Task: estimate the r²SCAN result for an O atom (bonded to 2 In, 1 Ga and 1 Zn; 3.57 Å from the defect) at an O vacancy holding two H (charge +2; as one H on metal and a hydroxyl; the missing O was bonded to 1 In, 1 Ga and 1 Zn; nearest metals In at 2.0 Å, Ga at 2.0 Å, Zn at 2.5 Å, Zn at 2.9 Å and Ga at 2.9 Å) in amorphous InGaZnO4 (cooled at 3 K/ps) (remark: not checked against measurements; a learned potential made the glass; without the cell's charged background, about 0.2 eV higher per unit of positive charge; with the core hole its sign may differ).
Answer: initial-state chemical shift of the O 1s binding energy from its mean in the defect-free film 0.09 eV and initial-state O 1s core-level binding energy shift relative to the same atom in the defect-free structure -0.10 eV